hexagonal lanthanum(III) oxide, Mn_La, charge -1, spin 5/2, about C3v symmetry, nucleus: Mn with 4 O at 2.08 to 2.15 Å, part of the defect and with the most spin; HSE (remark: not checked against measurements); CQ(⁵⁵Mn): 46.6 MHz; ηQ: 0.00
bare Si(100) p(2x2) slab with tilted dimers, one impact of a neutral 75 eV Ar atom, along the surface normal, aimed 0.1 Å off the midpoint of the widest opening between the top atoms, line of flight 2.00 Å from Si 1.4 Å down and 0.10 Å from Si 2.7 Å down from the top, substrate at 0 K; r²SCAN molecular dynamics (remark: one trajectory, not a mean); projectile–Si d_min over the whole run: 1.27 angstrom; maximum recoil energy of any Si target atom: 61.00 eV
amorphous In-Ga-Zn-O (In:Ga:Zn = 3:1:2), O atom (neighbours Ga at 1.89 Å (which has 4 O), Zn at 1.95 Å (4 O), Ga at 1.95 Å (5 O); 2.87 Å from the defect) at an O vacancy (charge +2; the missing O was bonded to 1 In, 1 Ga and 2 Zn; nearest metals Zn at 2.6 Å, Zn at 2.9 Å, Ga at 3.1 Å, In at 3.1 Å and In at 3.4 Å), convolved with a 1 eV broadening function, energies calibrated on the observed peak of ZnO; r²SCAN with half a core hole (remark: such values missed their lab check; a learned potential made the glass; includes a lasting rearrangement of the glass); O K-edge absorption threshold (taken at a cross-section of 0.25 Mb): 532.36 eV; O K-edge XAS centroid (528–548 eV): 538.84 eV; energy of the 1st of 2 peaks in the oxygen K-edge X-ray absorption spectrum: 535.1 eV; O K-edge XAS peak position (peak 2 of 2): 545.2 eV
NiAl (Pm-3m), randomly placed V atoms on Al sites, 11.8 per 100 lattice sites, or 24% of the Al sites, begun with parallel moments, atoms at rest, averaged over directions, two spin channels in parallel; LDA + Kubo-Greenwood on PBEsol geometries (remark: spin mixing could raise it); electrical resistivity in the T → 0 limit: 119 μΩ-cm; residual resistivity per unit defect concentration: 10 μΩ cm per % of sites
reaction CH3* → CH2* + H* on Ni-terminated δ-Ni2Si(100) (axes b < a < c) precovered with 7.6 CH3 per nm², 1.05 nm² of surface per periodic cell; harmonic transition-state theory on r²SCAN+rVV10//rev-vdW-DF2 (remark: the same calculation in rev-vdW-DF2 missed its lab check on clean surfaces' barriers; the layer rearranges into a higher form than its reference, and a lower one may exist; the search may have missed a lower arrangement of the layer); log10 of the forward rate constant in s⁻¹ at 200 °C: 7.5; log10 of the forward rate constant in s⁻¹ at 300 °C: 8.5; log10 of the forward rate constant in s⁻¹ at 400 °C: 9.2; log10 of the reverse reaction rate per site in s⁻¹ at unit coverages and 300 °C: 9.9
HfN/o-HfO₂/HfN stack in short circuit ((001)-oriented Pca2_1 film, Hf-terminated (111) electrodes), film of 8 cation layers, rocksalt HfN strained to the film lattice, monodomain with sharp interfaces, P relative to cubic fluorite, layers numbered from one interface to the other in the direction of P; r²SCAN+rVV10 (remark: not checked against measurements; the electrode is strained by up to 5.8%); mean QTAIM charge of the cations in cation plane 1: 2.30 e; mean QTAIM charge of the cations in cation plane 2: 2.65 e; mean QTAIM charge of the cations in cation plane 3: 2.65 e; mean QTAIM charge of the cations in cation plane 4: 2.65 e; mean QTAIM charge of the cations in cation plane 5: 2.66 e; mean QTAIM charge of the cations in cation plane 6: 2.66 e
interstitial O near the a-HfO₂/a-InGaZn₄O₇ interface, 2.4 Å from interface 1 in a-HfO₂, coordinated by 3 Hf and 1 O in the +2 charge state and by 4 Hf in the -2 charge state; r²SCAN (remark: one site in one model; a metastable level in HSE06; the glass itself may hold the carrier; includes a wider rearrangement of the stack; the defect moves or rebonds away from this site; not converged with the cell's size; the same calculation in HSE06 missed its lab check); (-1/-2) charge transition level above the VBM of amorphous InGaZn₄O₇: 0.55 eV
cobalt metal (Co) (P6₃/mmc), freestanding 1.84-nm-thick (112̄0)-oriented thin film, 15-atomic-layer-thick film; r²SCAN on rescaled PBEsol geometries (remark: not checked against measurements); excess energy with respect to bulk at 0 K: 0.174 eV/atom; effective surface energy γ_eff at 0 K (excess energy per nominal area): 2.44 J/m^2
La substituting for Hf in a stack of a-HfO₂ and a-SiO₂ between TiN(001) electrodes, with 1.7 extra O per nm², 8.7 Å from the electrode's outer plane at interface 1 (with the amorphous HfO2) and 3.5 Å from the boundary between the oxides, in the amorphous HfO2, at a site bonded to 7 O, 8.6×10¹³ per cm²; LAK (remark: one site in one model; includes a wider rearrangement of the stack; a lone defect's would differ; not checked against measurements); E^f(EF = EF,electrode) with μ_La from dhcp La and μ_Hf from hcp Hf: -0.42 eV
amorphous In-Ga-Zn oxide (In:Ga:Zn = 2:1:2), Zn atom (bonded to 5 O at 1.98 to 2.49 Å), defect-free, quenched sample 6; r²SCAN (remark: such values missed their lab check; a learned potential made the glass); ⁶⁷Zn quadrupole coupling constant (C_Q): 25.7 MHz; asymmetry parameter η of the electric field gradient tensor: 0.27
baddeleyite-type hafnium dioxide, (Oᵢ + W_Hf) complex, charge -1, spin 1/2, about C1 symmetry, nucleus: O with 1 W at 2.05 Å, 2 Hf at 2.06 to 2.09 Å and 1 O at 2.33 Å, 2.05 Å from the atom with the most spin; r²SCAN on HSE06 geometries (remark: in a test radical the isotropic part was over 25% off the all-electron value); ¹⁷O Fermi contact term: -2.64 MHz; uniaxial hyperfine constant b of the oxygen-17 nucleus (A∥ = a + 2b): -3.40 MHz
monoclinic (P21/c) Hf0.75Zr0.25O2 with Gd on 12.5% of the cation sites and compensating vacancies on 3.12% of the O sites, stress-free, one quasi-random Hf21Zr7Gd4O62 cell; r²SCAN+rVV10; Z*(Gd), mean: 3.97 e; Z*(Hf), mean: 5.11 e; Z*(Zr), mean: 5.14 e; Z*(O), mean: -2.57 e
AuAl2 (Fm-3m), W on Al's site; r²SCAN; q_Bader(W): 0.75 e; W magnetic moment: 0 Bohr magnetons; relaxation volume: 1.7 Å3; shortest tungsten-gold distance: 2.61 angstrom; shortest tungsten-aluminum distance: 3.00 angstrom
surface-hydroxylated bixbyite-structured Y₂O₃(111) bearing 3.1 bridge-bonded OH per nm², Cl atom (in Cl3Ti; bonded to Ti) of the adsorbed product of the step O-H* + TiCl4 → O-TiCl3* + HCl, adsorbate coverage of 0.52 per nm²; HSE06 ΔSCF on r²SCAN+rVV10 geometries (remark: not checked against measurements; the product may have lower forms); EB(Cl 2p3/2) − EB(Cl 2p3/2, Cl bonded to Ti in TiCl₄ gas): -4.10 eV
Al–N bond cleavage in Al(NH₂)₂(NH₃)-NHAl(NH₂)₂(NH₃) (a cluster model of AlN) by HF in aqueous solution, extra explicit waters: 3, etchant: 1 M, path: new group binds to the metal first; ωB97M-V/C-PCM//B3LYP-D4 (remark: this method missed its lab check; the metal has fewer neighbors than in many solids, so may react far more easily than its film; the metal may hold too few waters; ωB97M-V's barriers on metals are below measured ones; forms with a further bridge, which can be much lower, were left out); maximum Gibbs energy rise from the reactants or any minimum to a later transition state at 25 °C: 52.5 kJ mol⁻¹; log10 k (Eyring, per bond, k in s⁻¹, 25 °C, 1 M etchant): 3.6
monoclinic zirconium oxide (P2₁/c), Pt_Zr, total spin moment of 1 μB in the -1 charge state and 0 μB in the -2 charge state, with a metastable structure in the -1 charge state; DD-r²SCAN (remark: one charge is never the lowest (negative U); such barriers missed their lab check, and real ones can be far lower); classical electron capture barrier at charge -1 from the configuration coordinate diagram: 1.20 eV; Marcus electron-capture barrier, q = -1: 1.21 eV
gaseous Ru(CO)4(PH3)⁻, doublet, in loosely held pieces, anion of: tetracarbonyl(phosphine)ruthenium; ωB97X-D3(BJ); ZPE: 1.534 eV
Al (Fm-3m), randomly placed Ir atoms on Al sites, 2.9 per 100 lattice sites; r²SCAN on PBEsol geometries; N(EF): 0.35 states/(eV atom)
Ru(C₆H₆)* → Ru* + C₆H₆* on the Al-terminated RuAl(100) surface with 9.3 Al nm⁻² preadsorbed, 1.07 nm² of surface per periodic cell; r²SCAN+rVV10//rev-vdW-DF2 (remark: this method puts whole depositions too far uphill); ΔE_rxn (species adsorbed separately): 1.38 eV
ZnF₂(110) with an extra ZnF₂ formula unit, reaction Zn* + 2 F* + PMe3(g) → ZnF2(PMe3)(g) at the added Zn atom (originally bonded to 5 F), simulation cell with a 1.65 nm² cross-section parallel to the surface; RPBE//r²SCAN+rVV10 (remark: not checked against measurements); overall reaction energy per removed atom: 0.01 eV
interstitially incorporated Bi in amorphous La₂O₃, charge state q = 0, lowest-energy site per supercell, averaged over supercells; DD-PBE0 on r²SCAN geometries (remark: not checked against measurements; a learned potential made the glass; the glass settled further in some cells; this method may prefer other sites); formation energy with μ_Bi set to the energy of an isolated Bi atom: -1.50 eV
N solute at the Σ19(331)[11̄0] STGB in fcc Cu, interstitial site, solute coverage 3.59 atoms/nm²; r²SCAN; minimum N-Cu internuclear distance: 2.01 angstrom; Q_Bader of solute N: -1.07 e; grain boundary expansion relative to the clean boundary, measured along the boundary normal: 0.16 angstrom
boron nitride (BN) (F4̄3m), struck N lattice atom, PKA coordinated by 4 B, 184-atom supercell, 0 K, recoil direction [-0.2 -1 -0.57], 29° from the direction to a bonded neighbor, impact parameter 0.8 Å with the B atom 1.4 Å ahead, single trajectory, PKA energy 35.7 eV; RPBE on r²SCAN geometries (remark: not checked against measurements); trajectory's peak potential energy above that of the defect-free crystal: 28.49 eV
osmium adatom on ruthenium (101̄0); r²SCAN+rVV10 (remark: this method missed its lab check on barriers; functionals disagree on its spin; the slab's magnetism may be an artefact); Ed (hopping, easiest direction): 0.626 eV; second-lowest directional hopping barrier for surface diffusion: 1.362 eV
molybdenum hemicarbide (Mo₂C) (Pbcn), vacancy-mediated migration of Be, substituting for Mo, with an Mo vacancy partner, cell setting a < c < b; RPBE on r²SCAN geometries (remark: not checked against measurements; activation energies built on it missed their lab check); migration energy along [001]: 2.39 eV; upper bound on the migration barrier within the (010) plane: 2.69 eV; upper bound on the 3D migration barrier: 2.85 eV; peak energy of the highest impurity–vacancy exchange step, measured from the most strongly bound impurity–vacancy pair: 1.11 eV
Mn-doped wurtzite ZnO with Mn on 4.17% of cation sites, cell and ions relaxed to zero stress, single Zn₄₆Mn₂O₄₈ SQS cell; HSE (remark: not checked against measurements); longitudinal acoustic velocity along c (open circuit): 6.44 km/s
H-covered Ge(111) surface, apart from the reacting sites, reaction F* + H* → HF(g) (recombinative desorption) at two neighbouring top atoms (Ge-F and Sn-H), cell cross-section 1.25 nm² parallel to the surface; HSE06-D3(BJ)//r²SCAN+rVV10 (remark: r2SCAN+rVV10 missed its lab check on barriers); activation barrier: 1.68 eV; Ea,rev (from adsorbed products): 0.50 eV; overall kinetic barrier for reaction and desorption (largest cumulative climb between any state and a later one): 1.68 eV
zinc blende Si₀.₅Ge₀.₅, (P_Ge + B_Ge) complex, an ordered alloy, charge 0, Cs symmetry, local vibrational mode: the 3rd highest of 10; RPBE at r²SCAN's lattice; harmonic frequency calculated in the 64-atom host supercell with one k-point: 566 cm^-1
the reaction TaBr5* → TaBr4* + Br* on Si-terminated TaSi2(10-12) precovered with 13.8 H per nm², 1.53 nm² cell; r²SCAN+rVV10//rev-vdW-DF2 (remark: the same calculation in rev-vdW-DF2 missed its lab check on clean surfaces' barriers; any barrier to entering the layer is left out); Ea,app (from the gas-phase reactant): -0.46 eV
N-for-O substitution in amorphous In-Ga oxide with 1 In to every 5 Ga, site: O, original coordination: 2 Ga (1.86, 1.89 Å) + 1 In (2.08 Å), Fermi level: CBM, reference states: ½N₂ and ½O₂; HISS (remark: a learned potential made the glass; not checked against measurements, and a related check on crystals missed; one site in one model); formation energy at charge -1: 3.31 eV
gas-phase ligand exchange Ni(tmeda)Cl2 + SiH2I2 → Ni(tmeda)ClI + SiH2ClI, tmeda: tetramethylethylenediamine; transition-state theory with Eckart tunneling on r²SCAN-D4//ωB97X-D3(BJ) (remark: not checked against measurements); common logarithm of the high-pressure limiting rate coefficient in cm³ molecule⁻¹ s⁻¹ at 100 °C: -21.2; common logarithm of the high-pressure limiting rate coefficient in cm³ molecule⁻¹ s⁻¹ at 200 °C: -20.2; common logarithm of the high-pressure limiting rate coefficient in cm³ molecule⁻¹ s⁻¹ at 300 °C: -19.6; common logarithm of the high-pressure limiting rate coefficient in cm³ molecule⁻¹ s⁻¹ at 400 °C: -19.1
rhodium monosilicide (RhSi) (Pnma), solute W atoms, chemical-potential range limited by precipitation of the pure elements or by vacancies forming spontaneously, without other compounds as competing phases; PBEsol on r²SCAN geometries (remark: not checked against measurements); Q_int (equilibrium, Rh-rich, from the most stable site): 3.62 eV; Q_int (equilibrium, Si-rich, from the most stable site): 5.06 eV